1. Ti$_2$CN (I4$_1$/amd, No. 141), Cr at an interstitial site, ordered alloy: RPBE on r²SCAN geometries (remark: not checked against measurements) solution energy (against bulk Cr) 6.76 eV
2. Si-rich hydrogenated amorphous silicon nitride (a-SiN:H, 13 at.% H, Si$_{52}$N$_{56}$H$_{16}$ supercell), one N2 molecule, guest in the most stable position of one cell, its centre 2.39 Å from the nearest atom of the empty glass, nearest guest–host pair N–H at 2.32 Å: r²SCAN+rVV10 (remark: not checked against measurements; the glass is a bond-switching model; for the intact gas, which may also react with the glass) solution energy (from the free gas, negative if bound) -0.01 eV, zero-point correction to the solution energy 0.04 eV